crystal  space group  case  functional  remark  result  experiment
Zr<sub>3</sub>Rh<sub>3</sub>Al<sub>2</sub>Ga  Amm2  -  PBEsol  -  density 7.792 g/cm³; mean distance to the nearest neighbour 2.638 Å; lattice constant a 3.362 Å; lattice constant b 12.39 Å; lattice constant c 7.223 Å; mean distance from the Rh site to its 9 nearest neighbours 2.708 Å  -
Mn<sub>8</sub>V<sub>3</sub>CrIr<sub>4</sub>  Pm-3m  -  r2SCAN  doubtful  density 10.56 g/cm³; mean distance to the nearest neighbour 2.615 Å; lattice constant a 6.058 Å; mean distance from the Mn site to its 8 nearest neighbours 2.623 Å  -
CsTaSb2O8  C2/m  -  r2SCAN  -  density 4.853 g/cm³; mean distance to the nearest neighbour 1.981 Å; lattice constant a 9.019 Å; lattice constant b 5.760 Å; lattice constant c 9.058 Å; β of the conventional cell 94.70 °  -
La<sub>5</sub>Ag<sub>4</sub>Sn  P4/mmm  -  r2SCAN  -  density 7.295 g/cm³; mean distance to the nearest neighbour 3.310 Å; lattice constant a 3.818 Å; lattice constant c 19.43 Å; mean distance from the Sn site to its 8 nearest neighbours 3.389 Å  -
Rh<sub>6</sub>PdCu  C2  -  r2SCAN  -  density 11.99 g/cm³; mean distance to the nearest neighbour 2.651 Å; lattice constant a 8.477 Å; lattice constant b 11.38 Å; lattice constant c 7.582 Å; β of the conventional cell 116.6 °  -
Hf<sub>2</sub>TaSi<sub>2</sub>Ge  Cmmm  -  r2SCAN  -  density 10.77 g/cm³; mean distance to the nearest neighbour 2.653 Å; lattice constant a 3.779 Å; lattice constant b 4.790 Å; lattice constant c 11.36 Å; mean distance from the Ta site to its 12 nearest neighbours 2.887 Å  -
TaRuSi  Pnma  -  r2SCAN  -  density 11.73 g/cm³; mean distance to the nearest neighbour 2.494 Å; lattice constant a 6.302 Å; lattice constant b 3.843 Å; lattice constant c 7.248 Å; mean distance from the Ru site to its 12 nearest neighbours 2.733 Å  -
Sr<sub>2</sub>RhZn  P2<sub>1</sub>/m  -  r2SCAN  -  density 5.038 g/cm³; mean distance to the nearest neighbour 2.842 Å; lattice constant a 6.280 Å; lattice constant b 4.314 Å; lattice constant c 8.888 Å; β of the conventional cell 109.9 °  -
GaSc<sub>2</sub>N<sub>3</sub>  Cmcm  Cmcm chemical order, 22% hetero-pairs  r2SCAN  -  density 4.424 g/cm³; mean distance to the nearest neighbour 2.053 Å; lattice constant a 3.541 Å; lattice constant b 19.00 Å; lattice constant c 4.499 Å  -
Hf<sub>2</sub>P<sub>3</sub>  Cmcm  -  r2SCAN  -  density 8.328 g/cm³; mean distance to the nearest neighbour 2.481 Å; lattice constant a 3.516 Å; lattice constant b 29.36 Å; lattice constant c 3.477 Å; mean distance from the P site to its first shell of neighbours 2.537 Å  -
VRuCoGa  F-43m  -  r2SCAN  -  density 9.182 g/cm³; mean distance to the nearest neighbour 2.545 Å; lattice constant a 5.877 Å; mean distance from the Ru site to its 8 nearest neighbours 2.545 Å  -
Fe<sub>7</sub>Co  I4/mmm  -  PBEsol  -  density 8.542 g/cm³; mean distance to the nearest neighbour 2.420 Å; lattice constant a 3.953 Å; lattice constant c 11.19 Å; mean distance from the Co site to its 8 nearest neighbours 2.420 Å  -
MnCo7  Fm-3m  +1% biaxial strain in the (001) plane  PBEsol  -  density 9.269 g/cm³; mean distance to the nearest neighbour 2.447 Å; shortest distance from Mn to its first shell of neighbours 2.447 Å; longest distance from Mn to its first shell of neighbours 2.473 Å; strain normal to the (001) plane -1.099 %  -
Sr<sub>2</sub>MgPb<sub>3</sub>  Cm  -  r2SCAN  -  density 6.983 g/cm³; mean distance to the nearest neighbour 3.143 Å; lattice constant a 12.09 Å; lattice constant b 4.924 Å; lattice constant c 8.106 Å; β of the conventional cell 126.0 °  -
NbPt<sub>5</sub>Zn<sub>2</sub>  I4/mmm  -  r2SCAN  -  density 16.61 g/cm³; mean distance to the nearest neighbour 2.699 Å; lattice constant a 3.966 Å; lattice constant c 15.24 Å; mean distance from the Zn site to its 12 nearest neighbours 2.743 Å  -
Cs<sub>2</sub>MnF<sub>4</sub> (cesium tetrafluoromanganate(II))  I4/mmm  -  r2SCAN  -  density 4.783 g/cm³; mean distance to the nearest neighbour 2.390 Å; lattice constant a 4.336 Å; lattice constant c 14.65 Å; mean distance from the Mn site to its 6 nearest neighbours 2.142 Å  a = 4.31, c = 14.63 Å (tetragonal, high-temperature form, X-ray powder diffraction)
N<sub>2</sub>Se<sub>3</sub>O  Cc  -  r2SCAN+D3(BJ)  -  density 3.991 g/cm³; mean distance to the nearest neighbour 1.725 Å; lattice constant a 8.058 Å; lattice constant b 9.471 Å; lattice constant c 6.982 Å; β of the conventional cell 118.7 °  -
Fe<sub>2</sub>Ru<sub>9</sub>Zn  P4/mmm  -  r2SCAN  doubtful  density 11.22 g/cm³; mean distance to the nearest neighbour 2.623 Å; lattice constant a 3.773 Å; lattice constant c 11.29 Å; mean distance from the Zn site to its 12 nearest neighbours 2.698 Å  -
MnRh<sub>2</sub>Cd<sub>4</sub>  P4/mmm  -  r2SCAN  doubtful: two programs disagree under PBEsol  density 9.082 g/cm³  -
GaBiS  C2/m  -  r2SCAN+D3(BJ)  -  density 6.377 g/cm³; mean distance to the nearest neighbour 2.473 Å; lattice constant a 12.06 Å; lattice constant b 3.890 Å; lattice constant c 7.429 Å; β of the conventional cell 111.8 °  -
PbGe2Cl6  C2/m  -  r2SCAN  -  density 3.047 g/cm³; mean distance to the nearest neighbour 2.405 Å; lattice constant a 13.05 Å; lattice constant b 7.629 Å; lattice constant c 6.502 Å; β of the conventional cell 107.9 °  -
Ir3Pt9Al4  Amm2  -  r2SCAN  -  density 17.37 g/cm³; mean distance to the nearest neighbour 2.601 Å; lattice constant a 7.848 Å; lattice constant b 7.688 Å; lattice constant c 7.732 Å; mean distance from the Ir site to its first shell of neighbours 2.753 Å  -
wurtzite mercury sulfide  -  -  PBEsol  -  density 7.537 g/cm³; mean distance to the nearest neighbour 2.550 Å; lattice constant a 4.172 Å; lattice constant c 6.800 Å; mean distance from the Hg site to its 4 nearest neighbours 2.553 Å  HgS (cinnabar, P3121): density = 8.18 g/cm³ (298 K, approximate)
YPt<sub>2</sub>Sb  P6<sub>3</sub>/mmc  -  r2SCAN  -  density 12.29 g/cm³; mean distance to the nearest neighbour 2.808 Å; lattice constant a 4.533 Å; lattice constant c 9.126 Å; mean distance from the Pt site to its 11 nearest neighbours 2.957 Å  -